DFT results

Within HSE06, Al₂Tl₂OSe₃ in P3m1, No. 156 is found to have a cell volume per atom of 20.6 Å³/atom.

Within PBEsol, ordered Cs₀.₇₅K₀.₂₅H in Cmmm, No. 65 is found to have a polycrystalline shear modulus in the Voigt-Reuss-Hill approximation of 7.91 GPa, a modulus of elasticity (Hill average) of 19.10 GPa, a frequency of the highest optical mode at Γ in the computed cell of 752.5 1/cm, a VRH Poisson's ratio of 0.207, a longitudinal sound velocity vl (polycrystalline) of 2.581 km s⁻¹ and an isotropic aggregate VS of 1.569 km s⁻¹.

Ta₂VN₃ in P6₃/mmc, No. 194 was studied in PBEsol, where its cell volume per atom equals 9.9 Å³/atom.

Within HISS, TaRuRh₂ in P4/mmm, No. 123 is found to have a theoretical band gap Eg of 0.00 eV.

ordered Cd₀.₅Hg₀.₅Te in R3m, No. 160 was studied in PET-MAD-S 1.6 (machine-learned potential), where its lattice thermal conductivity (κxx + κyy + κzz)/3 at 300 K equals 1.501 W m⁻¹ K⁻¹, its phonon thermal conductivity perpendicular to the c-axis at 300 K equals 1.515 W m⁻¹ K⁻¹, its lattice thermal conductivity in the c direction at 300 K equals 1.473 W m⁻¹ K⁻¹ and its isotropic average of the lattice thermal conductivity tensor at 300 K in the absence of isotopic disorder equals 1.508 W m⁻¹ K⁻¹.

Within PBEsol, ordered Mg₀.₁₂₅Zn₀.₈₇₅S₀.₅Se₀.₅ in P3m1, No. 156 is found to have a mh* (harmonic average over directions) of 0.427 m_e, a polycrystalline shear modulus in the Voigt-Reuss-Hill approximation of 28.31 GPa, a modulus of elasticity (Hill average) of 74.59 GPa, a single-crystal elastic constant C11 of 108.8 GPa and a single-crystal elastic constant C12 of 51.72 GPa.

ordered CdSe₀.₅Te₀.₅ in P3m1, No. 156 was studied in vdW-DF3-opt2 (remark: doubtful: the gap is so narrow that the bands may be crossed or inverted), where its theoretical Eg (direct) equals 0.019 eV.

Within PET-OMAD-S (machine-learned potential), TiRu₃ in Pm3̄m, No. 221 is found to have a bulk modulus K of 258 GPa.

Within HSE06, ordered Cd₀.₂Mg₀.₈S₀.₄Se₀.₆ in Imm2, No. 44 is found to have a theoretical Eg (direct) of 3.035 eV and a mh* (harmonic average over directions) of 0.688 m_e.

Within r2SCAN, Pt₃In in P6₃/mmc, No. 194 is found to have an electronic DOS in a window of about ±0.2 eV centered on the Fermi energy of 0.820 states/eV per atom and an energy relative to the Pm3̄m phase of 51.44 meV atom⁻¹.

Within r2SCAN, Al₄N₂PAs in P3m1, No. 156 (on the lattice of Ga4N2PAs) is found to have a nearest-neighbor distance averaged over all atoms of 2.081 Å and an average Al-site bond length (first coordination sphere) of 2.153 Å.

Within TPSSh, BeCd2HgTe4 in I-42m is found to have a cell volume per atom of 31.9 Å³/atom.

Sn₅GeS₂Se₂Te₂ in Cm, No. 8 was studied in optB88-vdW (remark: doubtful: the gap is so narrow that the bands may be inverted), where its mh* (harmonic average over directions) equals 0.118 m_e.

Al2B3N4As in Imm2 was studied in r2SCAN (remark: without LO-TO splitting), where its top zone-centre optical mode equals 1006 1/cm.

Within r2SCAN+D3(BJ), SnPtS3Se in Cm is found to have a minimum first-shell distance around Sn of 2.556 Å and a longest Sn–X distance (X = first-shell neighbor) of 2.663 Å.

Within HSE06, CuNb₂S₅O in P1, No. 1 (+3% uniaxial strain along [010]) is found to have a cell volume per atom of 21.9 Å³/atom.

ordered Ge₀.₂Si₀.₈ in I4̄m2, No. 119 (at 0.5 GPa) was studied in HSE06 (remark: without LO-TO splitting), where its top zone-centre optical mode equals 513 1/cm.

C40 vanadium disilicide in P6₄22, No. 181 was studied in PBEsol, where its electronic DOS in a window of about ±0.2 eV centered on the Fermi energy equals 0.587 states/eV per atom.

Within mTASK, TiCo2Ge in Fm-3m (-1% biaxial strain in the (110) plane) is found to have an electronic DOS in a window of about ±0.2 eV centered on the Fermi energy of 0.179 states/eV per atom, an avg. Fermi velocity vF of 4.753 10⁵ m/s, a spin polarization near the Fermi level of 99.58 % and a largest on-site spin moment of 1.287 μ_B.

cubic BaNbO₃ (at 15 GPa) was studied in PBEsol+SOC, where its electronic DOS in a window of about ±0.2 eV centered on the Fermi energy equals 0.223 states/eV per atom.

Pt2SeS3 in P-3m1 was studied in rVV10 (remark: doubtful: the gap is so narrow that the bands may be crossed or inverted), where its theoretical band gap Eg equals 0.08 eV.

Within PET-OMAD-S (machine-learned potential), Au₅AgAl in P4/mmm, No. 123 is found to have a single-crystal elastic constant C44 of 45.98 GPa, a VRH Poisson's ratio of 0.421, a longitudinal sound velocity vl (polycrystalline) of 3.259 km s⁻¹, an isotropic aggregate VS of 1.205 km s⁻¹ and a Debye temperature ΘD from the average sound velocity of 157.4 K.

Within PBEsol, BaLa2O4 in Fd-3m is found to have a cell volume per atom of 20.1 Å³/atom.

CsAgPtF6 in P312 was studied in rev-vdW-DF2, where its theoretical Eg (direct) equals 2.181 eV.

Within r2SCAN+D3(BJ)-ATM, BaAl2O4 in P6322 (+1.8% shear strain between [1-100] and [0001]) is found to have a min. optical phonon freq. at Γ (imag. as negative) of 61.33 1/cm, a mean electronic dielectric constant ε∞ of 2.861 and a zero-frequency electronic refractive index (directional average) of 1.692. Measurements on unstrained BaAl2O4 (P63) find a refractive index of 1.683 (at 589 nm).

NbPtSi in Pnma, No. 62 was studied in PBEsol, where its bulk modulus K equals 236 GPa.

Within r2SCAN+D3(BJ), WZrS₂Se₂ in P3m1, No. 156 is found to have a min. optical phonon freq. at Γ (imag. as negative) of 21.51 1/cm.

Within EAM (force field), NiAgCu₃ in Imm2, No. 44 is found to have a min. optical phonon freq. at Γ (imag. as negative) of 85.52 1/cm.

Sr₂TeBr₂ in R3̄m, No. 166 was studied in HSE06+D3, where its theoretical Eg (direct) equals 4.017 eV.

strontium zirconate in Imma, No. 74 was studied in HSE06, where its theoretical band gap Eg equals 5.16 eV.

Within r2SCAN, ordered Cd₀.₂₅Zn₀.₇₅S₀.₇₅Se₀.₂₅ in R3m, No. 160 is found to have a cell volume per atom of 21.7 Å³/atom.

Na3HF2 in Immm (-1.6% uniaxial strain along [001]) was studied in LDA, where its strain energy equals 0.814 meV atom⁻¹ and its tension-positive uniaxial stress equals -1.186 GPa.